## hydroxylated α-cristobalite SiO2(101) (single silanols, 4.9 OH/nm²), reaction O-H* + BCl3 + H2O → O-BCl2* + HCl + H2O (first ligand exchange), computational cell spanning 1.63 nm^2
r2SCAN+rVV10 results
d(B–O) of the new bond in the product: 1.33 Å